Calculated properties

Calculations on SiOSe [Pnma, orthorhombic] with an optimally tuned hybrid with spin-orbit coupling yield a calculated VBM–CBM gap of 5.29 eV.
With DFT (r2SCAN), we obtain for the (0 0 1) surface plane of Zr$_4$Pt$_{13}$Au$_3$ [C2/m, monoclinic] an E$_{vac}$ − E$_F$ of 5.09 eV.
Calculations on B11C12N9 [Fmm2] with hybrid DFT (HSE06) yield a calculated E$_g$ (direct) of 1.78 eV.
Calculations on MgIrGa [Pnma, orthorhombic] with DFT (PBEsol) yield a V/N of 16.3 Å³ per atom.